Calculated properties

Task: estimate the HSE result for Ga on Mg's site next to a vacancy of O in MgO [Fm-3m] (in its lowest form at each charge) (remark: not checked against measurements).
Answer: relaxation volume at charge -1, Fermi level at the top of the valence band 14.6 Å3, charge-state -1 relaxation volume, Fermi level pinned to the conduction band edge 4.3 Å3, biaxial strain coefficient of the defect formation energy ((001) plane, tensile positive), lowest value over all orientations, charge state -1, Fermi energy at the valence-band edge -240 meV/%, maximum dE_f/dε over defect orientations for biaxial tensile strain in the (001) plane, q = -1, E$_{F}$ at the VBM -190 meV/%, rate of change of the formation energy with uniaxial-stress tensile strain along [110], q = -1, Fermi energy at the valence band edge, lowest value over orientations -115 meV/% and formation energy change per unit tensile strain under [110] uniaxial stress, highest value over orientations, q = -1, E$_{F}$ at the valence band maximum -91 meV/%

Q: What does HSE06 on r2SCAN geometries give for an O atom (bonded to 2 Ga and 2 Zn; 3.97 Å from the defect) at an O vacancy holding two H (charge +2; as one H on metal and a hydroxyl; the missing O was bonded to 3 Ga; nearest metals Ga at 1.9 Å, Ga at 2.0 Å, Ga at 2.1 Å, Zn at 3.0 Å and Ga at 3.1 Å) in amorphous Ga-Zn mixed oxide with a molar Ga-to-Zn ratio of 5:1 (remark: such values missed their lab check; a learned potential made the glass)?
A: The ¹⁷O quadrupolar coupling constant C_Q is 2.01 MHz.

Q: What does r2SCAN with a full core hole give for an O atom (neighbours Zn at 1.96 Å (which has 4 O), Zn at 2.01 Å (4 O), Zn at 2.03 Å (4 O), In at 2.14 Å (5 O)) in amorphous In-Zn oxide (In:Zn = 1:3) (defect-free, quenched sample 7, 1 eV broadening, energy scale calibrated to ZnO's measured peak) (remark: such values missed their lab check; a learned potential made the glass)?
A: The X-ray absorption onset E$_{onset}$ at the O K edge (0.25 Mb criterion) is 532.05 eV, the centroid energy of the O K-edge absorption spectrum between 528 and 548 eV is 538.59 eV, the oxygen K-edge absorption peak energy (1st of 3 peaks) is 534.7 eV, the O K-edge absorption peak energy (2nd of 3 peaks) is 536.8 eV and the energy of the 3rd of 3 peaks in the O K-edge XAS spectrum is 545.8 eV.

Q: What does rev-vdW-DF2//r2SCAN+rVV10 give for a neutral N atom on Ge's site in chlorine-passivated germanium (001) surface with 2×1 periodicity (1.28 nm² cell) (remark: r2SCAN+rVV10 missed its lab check)?
A: The surface-layer segregation energy, referenced to the ninth layer, negative if favourable is 0.69 eV, the segregation energy from layer 9 to layer 3 (beneath a dimer row), negative if favorable is -0.42 eV, the E$_{seg}$, 9th → 4th layer, under a dimer row (negative if favorable) is -0.31 eV, the layer-9-to-layer-6 segregation energy, negative values favour segregation is -0.05 eV and the E$_{seg}$ from the 9th to the 1st (top) atomic layer with that site's Cl going to the gas as ½ Cl$_{2}$, negative if favorable is 0.33 eV.

Task: estimate the TASK on r2SCAN geometries result for Pb-doped Si$_{3}$Ge (P-4m2, 1.04% of Si sites substituted, 3.8×10²⁰ cm⁻³) (ordered alloy, periodic array of neutral dopants, site beside 2 Si and 2 Ge, at the undoped r2SCAN lattice, site symmetry mm2, no spin-orbit coupling) (remark: not checked against measurements; another form is close in energy, and other methods may prefer it).
Answer: doping-induced valence band edge shift (aligned at the host cores) 0.039 eV, spectral weight retained by the valence band edge 96 %, Pb contribution to the valence band maximum 2.8 %, CBM shift upon doping, with host-core alignment 0.004 eV, fraction of spectral weight preserved at the conduction band edge 99 % and Pb share of the CB edge 0.5 %

Q: What does r²SCAN give for an O atom (bonded to 4 In; 3.84 Å from the defect) at interstitial H (charge -1; as H on metal; nearest metals In at 1.9 Å, In at 2.0 Å, In at 2.8 Å, In at 3.3 Å and In at 3.6 Å) in amorphous In2O3 (remark: such values missed their lab check; a learned potential made the glass; usually not the lowest form at this charge)?
A: The ¹⁷O quadrupolar coupling constant C_Q is 1.71 MHz and the electric-field-gradient (EFG) asymmetry η is 0.10.

Q: What does HSE give for the C-H pair ($\mathrm{C_{Al}}$–$\mathrm{H_{i}}$) in alpha-Al$_{2}$O$_{3}$ (in its lowest form at each charge) (remark: depends on the cell's size; not checked against measurements)?
A: The change in defect formation energy at -1.5% volumetric strain under hydrostatic deformation, charge state +2, Fermi level at the VBM is 170 meV, the change in defect formation energy at +1.5% volumetric strain under hydrostatic deformation, charge state +2, Fermi level at the VBM is -184 meV, the formation enthalpy change of the defect in charge state +2 with -2% equibiaxial strain in the (001) plane, Fermi energy at the valence-band edge is 67 meV, the formation enthalpy change of the defect in charge state +2 with +2% equibiaxial strain in the (001) plane, Fermi energy at the valence-band edge is 296 meV, the ΔE$_{form}$ (-1% strain, uniaxial stress ∥ [100], q = +2, E$_{F}$ at VBM, most stable orientation) is 4 meV and the ΔE$_{form}$ (+1% strain, uniaxial stress ∥ [100], q = +2, E$_{F}$ at VBM, most stable orientation) is 41 meV.

Q: What does HSE06 at r2SCAN's lattice give for the S-Sn pair (SO–SnHf) in baddeleyite-type HfO$_{2}$ (charge +4, at a 3-fold site of O, C1 symmetry)?
A: The average distance between the defect S atom and 2 neighboring O atoms is 1.554 Å.

Q: What does r²SCAN give for an In vacancy near the interface of HfO2 on In-terminated InAs(001) (6.7 Å into the InAs from interface 2, the lower cation-terminated (001) face of InAs against HfO2, at a site bonded to 4 As) (remark: one site in one model; a broken-symmetry spin state; the same calculation in HSE06 missed its lab check)?
A: The effective correlation energy U_eff at charge state -2 is 0.34 eV.

Q: What does rev-vdW-DF2 give for an ordered monolayer of the carboxylic acid C9H18O2 (R-COOH → RCOO* + ½ H2, R = octyl) on bare Al(111) (4.84 molecules per nm², 1 per cell) (remark: this kind of calculation missed its lab check; such changes were mostly too negative; a thicker slab binds a little more weakly)?
A: The work function change upon coating is -1.91 eV.

Task: estimate the optB86b-vdW on r2SCAN geometries result for Zr migration by the vacancy mechanism in MoP [P-6m2] (on Mo's site, paired with a vacancy of Mo) (remark: not checked against measurements; a structure wasn't relaxed in its final electronic state; activation energies built on it missed their lab check).
Answer: activation energy for migration within the (001) plane 3.99 eV, upper bound on the migration barrier for three-dimensional diffusion 5.41 eV and highest saddle-point energy for solute jumps, relative to the most stable solute–vacancy pair 3.05 eV

Task: estimate the r²SCAN result for the Cl-Li pair (ClSe–LiZn) in sphalerite ZnSe (charge 0, C3v symmetry, local vibrational mode: the highest of 2, 2-fold degenerate).
Answer: fractional contribution of the defect's lithium atom to the kinetic energy of the mode 0.94

Q: What does TASK on r2SCAN geometries give for ZnTe (space group F-43m) doped with 5.6×10²⁰ cm⁻³ Cl occupying 3.12% of the Te sublattice (periodic array of neutral dopants, at the undoped r2SCAN+rVV10 lattice, no spin-orbit coupling) (remark: not checked against measurements)?
A: The shift of the lowest split CBM level upon doping is -0.361 eV, the spectral weight (split conduction band edge, lowest level) is 58 %, the conduction band edge shift ΔE$_{c}$ on doping (second-lowest split level) is 0.104 eV and the spectral weight of the second-lowest sublevel of the split CBM is 37 %.

Q: What does r2SCAN+rVV10 give for the reaction Si-H* + WF6 → Si-WF5* + HF (ligand exchange on a hydrogen-ended surface) on 4H-SiC(0001), with one H on each top Si atom (0.98 nm² cell) (remark: on the hexagonally stacked one of this polytype's two terraces; charges from the smooth valence density)?
A: The QTAIM charge on the reacting Si atom at the transition state is 1.96 e, the QTAIM charge on the reacting H atom at the transition state is 0.60 e, the QTAIM charge on the reacting W atom at the transition state is 3.02 e and the QTAIM charge on the reacting F atom at the transition state is -0.74 e.

Task: estimate the PBEsol on r2SCAN geometries result for Fe on N's site in TiAlN2 [I41/amd] (an ordered alloy) (remark: not checked against measurements).
Answer: solution energy of Fe relative to bulk Fe and N$_{2}$ 7.82 eV

Q: What does HSE give for a missing Ge atom close to the HfO$_{2}$/Ge(001) heterointerface (1.8 Å into the Ge from interface 1, the upper (001) face of Ge against HfO2, at a site bonded to 4 Ge) (remark: one site in one model; one charge is only metastable; includes a wider rearrangement of the stack; not converged with the cell's size; this method missed its lab check)?
A: The (+1/0) charge transition level above the Ge VBM is 2.02 eV, the depth of the (+1/0) transition level below the Ge conduction band edge is -1.35 eV, the E$_{t}$ − E$_{v}$ (+1/0), a-HfO$_{2}$ is 3.88 eV, the separation between the amorphous HfO$_{2}$ conduction-band edge and the +1/0 trap level, E$_{C}$ − E$_{t}$ is 1.67 eV, the (-2/-3) charge transition level above the Ge VBM is 2.07 eV and the depth of the (-2/-3) transition level below the Ge conduction band edge is -1.41 eV.

Q: What does HSE give for the Si-vacancy pair (SiGa–VGa) in wurtzite GaN [No. 186] (in its lowest form at each charge) (remark: not checked against measurements)?
A: The defect level E(-1/-2) − E$_{v}$, hydrostatic strain with ΔV/V₀ = -1.5% is 1.933 eV, the defect level E(-1/-2) − E$_{v}$, hydrostatic strain with ΔV/V₀ = +1.5% is 1.912 eV, the thermodynamic transition level ε(-1/-2) relative to the valence band maximum under -2% biaxial strain in the (001) plane is 1.923 eV, the thermodynamic transition level ε(-1/-2) relative to the valence band maximum under +2% biaxial strain in the (001) plane is 1.780 eV, the (-1/-2) charge transition level above the VBM at -1% strain under uniaxial stress along [100], most favorable defect orientation is 1.901 eV and the (-1/-2) charge transition level above the VBM at +1% strain under uniaxial stress along [100], most favorable defect orientation is 1.886 eV.

Q: What does harmonic transition-state theory on r2SCAN+rVV10//rev-vdW-DF2 give for the reaction SiCH3* + H* → CH4* + Si* on Ni/Si-terminated NiSi(010) (axes b < a < c) (remark: the same calculation in rev-vdW-DF2 missed its lab check on barriers)?
A: The log10 k$_{fwd}$ (s⁻¹ per site, unit coverages) at 200 °C is -9.4, the log10 k$_{fwd}$ (s⁻¹ per site, unit coverages) at 300 °C is -5.5, the log10 k$_{fwd}$ (s⁻¹ per site, unit coverages) at 400 °C is -2.7 and the base-10 logarithm of the per-site reverse rate constant in s⁻¹ at 300 °C and unit coverages is -0.9.

Task: estimate the HSE result for W on the Ga site (WGa) in zinc-blende GaP (charge +1, spin 1, about Td symmetry, nucleus: W with 4 P at 2.36 Å, part of the defect and with the most spin) (remark: transition-metal guests' couplings missed their lab check; the orbital term is left out, and may be large; the isotropic part lacks core polarization; in a test radical the isotropic part was over 25% off the all-electron value).
Answer: b(¹⁸³W) (hyperfine tensor with A∥ = a + 2b) 0.00 MHz

Task: estimate the G0W0@ωB97X-D3(BJ)//ωB97X-D3(BJ) result for gaseous RhF2(OH) (name: difluoro(hydroxo)rhodium) (remark: not checked against measurements).
Answer: E$_{B}$ of occupied level 13 (numbered from the HOMO, degenerate levels grouped) 15.1 eV, E$_{B}$ of occupied level 14 (numbered from the HOMO, degenerate levels grouped) 15.6 eV, E$_{B}$ of occupied level 15 (numbered from the HOMO, degenerate levels grouped) 16.4 eV, E$_{B}$ of occupied level 16 (numbered from the HOMO, degenerate levels grouped) 17.0 eV, E$_{B}$ of occupied level 17 (numbered from the HOMO, degenerate levels grouped) 17.1 eV and E$_{B}$ of occupied level 18 (numbered from the HOMO, degenerate levels grouped) 17.4 eV

Task: estimate the r²SCAN result for heavily cadmium-doped GaSb (F-43m, 1.1×10²¹ dopant atoms/cm³ on 6.25% of the gallium sites) (periodic array of neutral dopants, at the undoped r2SCAN+rVV10 lattice, no spin-orbit coupling) (remark: not checked against measurements).
Answer: rigid-band E$_{V}$ − E$_{F}$ of the undoped host at the same hole density 0.388 eV and electronic density of states at E$_{F}$ from the undoped band structure, held rigid with the same number of valence band holes 4.8e+21 per eV per cm³

Task: estimate the r²SCAN result for a Zn atom (neighbours O at 1.96, 2.00 and 2.14 Å; H at 1.63 Å; nearest metal Ga at 2.86 Å; 1.63 Å from the defect) at an O vacancy holding one H (charge +1; as H on metal; the missing O was bonded to 2 Ga and 2 Zn; nearest metals Zn at 1.9 Å, Ga at 1.9 Å, Zn at 2.4 Å, Ga at 2.4 Å and Zn at 3.4 Å) in amorphous Ga-Zn mixed oxide with a molar Ga-to-Zn ratio of 2:1 (remark: such values missed their lab check; a learned potential made the glass).
Answer: C_Q (e²qQ/h) of ⁶⁷Zn 23.9 MHz and electric-field-gradient (EFG) asymmetry η 0.36

Q: What does r²SCAN give for cleavage along a (100) plane doped with S at Cu sites in cubic Cu [No. 225] (3.92 S per nm² or 1 per 4 primitive cells of the plane, neutral cell, cut between atomic planes 1.79 Å apart, with S on the relaxed surface after cleaving)?
A: The QTAIM atomic charge q(S) is -0.74 e, the shortest S-Cu interatomic distance is 2.534 Å and the z(S) − z(topmost host atom) is 0.19 Å.

Q: What does r²SCAN give for the Sr-H pair ($\mathrm{Sr_{Zr}}$–$\mathrm{H_{i}}$) in monoclinic ZrO$_{2}$ [No. 14] (charge -1, atom: Zr with 7 O at 2.13 to 2.19 Å and 1 H at 2.31 Å, 2.3 Å from the defect)?
A: The QTAIM atomic charge of Zr in the ground state is 2.65 e and the Zr Bader charge variation ΔQ with respect to the perfect lattice is -0.01 e.

Q: What does rev-vdW-DF2//r2SCAN+rVV10 give for the reaction Zr* + PEt3(g) → Zr(PEt3)* at the added Zr atom (originally bonded to 6 F) on β-ZrF$_{4}$(100) carrying one extra ZrF$_{4}$ formula unit (1.54 nm² cell) (remark: not checked against measurements; a state may be metastable)?
A: The reaction energy ΔE for taking up the ligand is -1.30 eV.

Q: What does LAK with a full core hole on r2SCAN geometries give for an O atom (neighbours Ga at 1.96 Å (which has 6 O), Ga at 1.98 Å (5 O), In at 2.18 Å (6 O), In at 2.26 Å (5 O)) in amorphous In-Ga mixed oxide with a molar In-to-Ga ratio of 1:2 (defect-free, quenched sample 1, 1 eV broadening, energy scale calibrated to ZnO's measured peak) (remark: such values missed their lab check; a learned potential made the glass)?
A: The X-ray absorption onset E$_{onset}$ at the O K edge (0.25 Mb criterion) is 532.44 eV, the centroid energy of the O K-edge absorption spectrum between 528 and 548 eV is 538.81 eV, the oxygen K-edge absorption peak energy (1st of 3 peaks) is 533.9 eV, the O K-edge absorption peak energy (2nd of 3 peaks) is 535.6 eV and the energy of the 3rd of 3 peaks in the O K-edge XAS spectrum is 540.2 eV.

Q: What does harmonic transition-state theory on optB88-vdW//rev-vdW-DF2 give for the HCOOH* → HCO* + OH* step on p-cymene-precovered Ru(0001) (0.6 cymene nm⁻²) (1.59 nm² cell, cymene: p-cymene) (remark: the same calculation in rev-vdW-DF2 missed its lab check on clean surfaces' barriers)?
A: The log10 of the forward rate constant in s⁻¹ at 200 °C is 9.7, the log10 of the forward rate constant in s⁻¹ at 300 °C is 10.1 and the log10 of the forward rate constant in s⁻¹ at 400 °C is 10.4.

Task: estimate the ωB97M-V/C-PCM//B3LYP-D4 with no outer waters result for the reaction [La(H$_{3}$SiO$_{4}$)(H$_{2}$O)$_{7}$]²⁺ + H$_{3}$SiO$_{4}$⁻ ⇌ [La(H$_{3}$SiO$_{4}$)$_{2}$(H$_{2}$O)$_{6}$]⁺ + H$_{2}$O in aqueous solution (ligand, in any protonation state: silicate) (remark: the same calculation in ωB97M-V/SMD missed its lab check).
Answer: log10 of the complex formation constant at 25 °C 14.6

Task: estimate the HSE06 on r2SCAN geometries result for Si-doped cubic BN (F-43m) with 3.12% of the N sites substituted (2.7×10²¹ cm⁻³) (periodic array of neutral dopants, at the undoped r2SCAN lattice, site symmetry 3m, no spin-orbit coupling) (remark: not checked against measurements; another form is close in energy, and other methods may prefer it).
Answer: calculated mean energy of the second-lowest majority-spin impurity band in the gap above the valence band edge 1.86 eV, calculated bottom of the second-lowest majority-spin impurity band in the gap above the valence band edge 1.71 eV, calculated top edge of the second-lowest spin-majority impurity band in the band gap relative to the valence band maximum 2.10 eV, filling of the second-lowest majority-spin dopant-induced band in the gap 100 %, fraction on the silicon atom of the second-lowest majority-spin impurity band in the gap 26 % and 2nd-lowest majority-spin in-gap IB weight on Si's neighbors 31 %

Task: estimate the RPBE//rev-vdW-DF2 result for the reaction Cu(CH3C(O)CHC(CH2)O)(P(CH3)3)* → Cu(P(CH3)3)* + CH3C(O)CHC(CH2)O* on Al/Cu-terminated η2-CuAl(001) (axes b < c < a) (remark: a bond is so stretched that an adsorbate may be little more than its pieces).
Answer: barrier height from the adsorbed reactant to the transition state 0.00 eV

Q: What does r2SCAN-D4/SMD//B3LYP-D4 give for the cleavage of the Ga–P bond by H$_{3}$PO$_{4}$ in water for the Ga(OH)$_{2}$(H$_{2}$O)-PH$_{2}$ cluster model of GaP (6 further explicit waters, etchant at 1 mol/L, a path on which the metal first binds the new group) (remark: this method missed its lab check; the metal has fewer neighbors than in many solids, so may react far more easily than its film; the metal may hold too few waters; ωB97M-V's barriers on metals are below measured ones)?
A: The overall free-energy barrier ΔG‡ (25 °C, largest climb from the reactants or any earlier minimum) is 52.6 kJ/mol and the lg(k/s⁻¹) per bond from Eyring theory at 25 °C and c(etchant) = 1 mol/L is 3.6.

Q: What does ωB97M-V/SMD//B3LYP-D4 give for the sixth transition state in the aqueous cleavage of the Si-O bond of Si(NH2)3-OSiH3 (a cluster model of silicon oxynitride) by H2PO4⁻ (3 further explicit waters, etchant at 1 mol/L, associative path; at this point: Si-O breaks and H transfer)?
A: The WBI(Si–O_leaving) is 0.12, the IAO charge on the central Si atom is 1.78 e and the IAO charge q(O) of the leaving atom is -0.92 e.